Calculated properties

With RPBE, we obtain for CMo (P4/nmm, no. 129) (at p = 10 GPa) (remark: doubtful: it includes the strain energy of another functional's geometry) an enthalpy relative to the NiAs-type phase of 121.8 meV atom⁻¹.
With PW91, we obtain for MoN (P63mc) (at 10 GPa, started as wurtzite) (remark: doubtful: it includes the strain energy of another functional's geometry) an enthalpy relative to the NiAs-type phase of 344.2 meV atom⁻¹.